Crystal  Space group  System  Theory  Remark  Result
Mg4ZnSeTe4  I-4m2, No. 119  lattice fixed to that of Cd4ZnSeTe4  PBEsol  -  mean distance to the nearest neighbour 2.713 Å; mean distance from the Mg site to its 4 nearest neighbours 2.757 Å
InSnCrCl6 (indium tin chromium chloride)  P3, No. 143  applied [1-100]–[11-20] shear of +1.5%  r²SCAN+rVV10  -  mean distance to the nearest neighbour 2.471 Å; shortest distance from Sn to its first shell of neighbours 2.690 Å; longest distance from Sn to its first shell of neighbours 3.157 Å
elpasolite cesium sodium scandium chloride  -  ε_biax = +2% in the (001) plane, all other strains zero  HSE06  -  mean distance to the nearest neighbour 2.791 Å; shortest distance from Sc to its first shell of neighbours 2.498 Å; longest distance from Sc to its first shell of neighbours 2.509 Å
intermetallic Au2AgIn  I4/mmm, No. 139  -  r2SCAN  doubtful  mean distance to the nearest neighbour 2.936 Å; lattice constant a 4.271 Å; lattice constant c 8.062 Å
MgCd2Te3 (magnesium cadmium telluride)  Cc, No. 9  +1% strain along the [010] axis, no transverse cell relaxation  HSE06  -  mean distance to the nearest neighbour 2.819 Å; shortest distance from Cd to its first shell of neighbours 2.847 Å; longest distance from Cd to its first shell of neighbours 2.856 Å
intermetallic LaZr  Pm-3m, No. 221  lattice fixed to that of LaIn  r2SCAN  -  mean distance to the nearest neighbour 3.427 Å; mean distance from the Zr site to its 8 nearest neighbours 3.427 Å
CuMnO2  P-1  +2% biaxial strain in the (001) plane, other dimensions held  r2SCAN  -  mean distance to the nearest neighbour 1.865 Å; shortest distance from Mn to its first shell of neighbours 1.940 Å; longest distance from Mn to its first shell of neighbours 1.954 Å
PtCoGeSi  Pm  on the lattice of PtPdGeSi  r2SCAN  -  mean distance to the nearest neighbour 2.389 Å; mean distance from the Co site to its 10 nearest neighbours 2.661 Å
intermetallic InTiPt6  P4/mmm, No. 123  lattice fixed to that of CaTiPt6  r2SCAN  -  mean distance to the nearest neighbour 2.771 Å; mean distance from the In site to its 12 nearest neighbours 2.873 Å
Fe-langasite Sr3Fe3Si2SbO14  -  up-up-down spin configuration  PBEsol  -  mean distance to the nearest neighbour 1.852 Å
intermetallic Nb2Ru3  I4/mmm, No. 139  lattice fixed to that of V2Ru3  r2SCAN  -  mean distance to the nearest neighbour 2.537 Å; mean distance from the Nb site to its 8 nearest neighbours 2.577 Å
HfTi3Ge4 (hafnium titanium germanide)  Pmmm, No. 47  lattice fixed to that of HfTi3Si4  r2SCAN  -  mean distance to the nearest neighbour 2.641 Å; mean distance from the Ge site to its 12 nearest neighbours 2.790 Å